DFT results

Within r²SCAN+U, monoclinic LiMnP2O7 [P2_1, no. 4] is found to have a ΔE_f of -2.44 eV/atom.
Within PBE, monoclinic LaYAsTe [P2_1/m, no. 11] is found to have a V/N of 29.3 Å³ per atom.
Within r²SCAN+rVV10, orthorhombic gallium orthotantalate (GaTaO4) [P2_12_12, no. 18] is found to have a crystal density of 8.18 g/cm³ and an atomization energy per atom of 6.49 eV/atom.
Sc3Si5 [P-62m] was studied in r2SCAN, where its magnetic moment per atom equals 0.00 μ_B/atom.
monoclinic Rh3PtBi2Sb2 [Pm, no. 6] (no spin) was studied in r2SCAN, where its crystal density equals 11.77 g/cm³, its atomization energy per atom equals 4.32 eV/atom and its DOS at E_F equals 0.511 per eV per atom.
Within r2SCAN, monoclinic K3CuO2I [P2_1/m, no. 11] (remark: the magnetic order is undecided) is found to have a highest magnetic moment on any atom of 0.59 Bohr magnetons, a magnetization of 0.00 T and a magnetic energy difference ΔE = E_other − E_FM (lowest-energy other order) of -3 meV per magnetic atom.
Within r2SCAN, tetragonal TaW2Ni2C3 [I4/mmm, no. 139] is found to have a magnetic moment per atom of 0.00 μ_B/atom.
Within G0W0@HSE06, rhombohedral FeCrF6 [R-3, no. 148] (start: HSE06) is found to have a QP energy gap E_g from HSE06-based G0W0 of 5.98 eV, a spin-conserving E_g^dir (G0W0/HSE06) of 5.99 eV, an exchange splitting of the conduction band minimum from G0W0 on top of HSE06 of 2.37 eV and a splitting between majority- and minority-spin valence band edges in HSE06-based G0W0 of 1.69 eV.
Ti2MnPtSb2 [R3m] was studied in r2SCAN, where its calculated VBM–CBM gap equals 0.00 eV.
trigonal Mg5O4F2 [P-3m1, no. 164] was studied in vdW-DF3-opt2, where its magnetic moment per atom equals 0.00 μ_B/atom.
Cs3MgMn2Cl9 [R3m] was studied in r²SCAN+U+rVV10, where its ΔE_f equals -2.08 eV/atom.
Within HSE06, 1:2 ordered perovskite barium zinc tantalum oxide is found to have a calculated VBM–CBM gap of 5.03 eV.